Calculated properties

O-terminated TiN(111) (1 ML of O on the sites of the next N layer, with H on one third of the O atoms), F atom (in CHF2; bonded to C; accepting an H bond from O; one of 2 alike) of reacted CF2 (turned into CHF2 (with H from the slab, on O)), coverage 1.08 per nm²
functional: r2SCAN+rVV10
remark: an idealized termination; other products may be lower
bond length F-C: 1.36 Å
hydrogen-bond length from H to its acceptor (accepted from O): 2.15 Å
height above the adsorbate-free surface's top heavy atom: 2.0 Å

4H-silicon carbide (space group P6_3mc, no. 186), Mg–F defect pair (Mg_Si–F_i), 4H polytype, charge 0, Cs symmetry
functional: HSE06 at r2SCAN's lattice
bond length F-C (at the defect): 1.433 Å
bond length Mg-F (at the defect): 1.784 Å